Computed values

- In4AlP3As2(11-20) surface (space group R3m, rhombohedral), 6.2 Å thick layer: HSE03 calculated smallest valence-to-conduction band gap at the same k-point 1.124 eV
- LiNO2(100) surface (space group Imm2, orthorhombic), 9.9 Å thick layer: SevenNet-l3i5 (machine-learned potential) specific surface energy 0.04 J m-2
- CoCu4 (space group C2/m), (100) surface, 11.0 Å film: GGA-PBEsol net magnetic moment μ 0.30 μB per atom
- InGaN2(11-20) surface (space group P3m1, trigonal), 10.1 Å thick layer: PBE+D4 (remark: doubtful: it includes the strain energy of another functional's geometry) specific surface energy 1.58 J m-2
- Si3GeSn2 (space group Imm2, orthorhombic), Co substitutional on Si (next to 4 Sn), site fraction 1/15: RPBE (remark: doubtful: it includes the strain energy of another functional's geometry) substitutional energy 1.90 eV
- MoAs2 (space group C2/m, monoclinic): GGA-PBE calculated bandgap 0.00 eV [experiment: band gap = 0 eV (a metal, no gap)]
- Y6ScInN8 (space group C2/m, monoclinic), Ba substitutional on Y (site 2 of 3), site fraction 1/12: r²SCAN (remark: doubtful: the moment doesn't fit the electron count, so bands are partly filled on this k-mesh) total magnetization of the cell 0.887 μB, maximum spin magnetic moment on a single atom 0.106 μB
- LuNi2B2C(100) surface (space group I4/mmm, tetragonal), 5.2 Å thick layer: r²SCAN work function Φ 4.25 eV
- PtSeTe (space group P3m1, trigonal), Br substitutional on Te, site fraction 1/9: GGA-PBEsol lattice parameter a 3.906 angstrom, c 4.946 angstrom, average bond length at the dopant site (3 nearest neighbors) 2.649 angstrom, change in cell volume per atom -0.243 %
- InGaAl4N6 (space group Cm, monoclinic), neutral N monovacancy (site 5 of 6), 36-atom supercell, elemental reference states: GGA-PBE ΔE_f 2.94 eV
- WC-type WN, neutral W monovacancy, 36-atom host supercell: GGA-PBEsol mean outward NN displacement Δr around the defect 0.043 angstrom, displacement d_max of the most displaced host atom 0.145 angstrom
- GaS (space group R-3m, rhombohedral), two-dimensional crystal, 1 ML: rVV10 cleavage energy 0.31 J m-2